Computed values

Q: What does PBE give for ZrHfO4 (P-4m2) (+2% biaxial strain in the (001) plane, other dimensions held)?
A: The average nearest-neighbor distance is 2.093 angstrom, the minimum first-shell distance around Zr is 2.096 angstrom and the longest Zr–neighbour distance in the first coordination sphere is 2.096 angstrom.

Q: What does PBE+D3(BJ) give for trigonal In3GaTe2Se2 (P3m1) ((0001)-plane biaxial strain: +1%, cell clamped out of plane)?
A: The average nearest-neighbor distance is 2.709 angstrom, the minimum first-shell distance around Ga is 2.632 angstrom and the longest Ga–neighbour distance in the first coordination sphere is 2.705 angstrom.

Q: What does PBEsol give for Cd4SSe2Te (Pmm2) (+2% uniaxial strain along [010], other dimensions held)?
A: The average nearest-neighbor distance is 2.643 angstrom, the minimum first-shell distance around Se is 2.653 angstrom and the longest Se–neighbour distance in the first coordination sphere is 2.666 angstrom.

Q: What does PBEsol give for GaAl7N8 (P3m1) (on the lattice of InAl7N8)?
A: The average nearest-neighbor distance is 1.924 angstrom and the average Ga-site bond length (4 nearest neighbors) is 1.960 angstrom.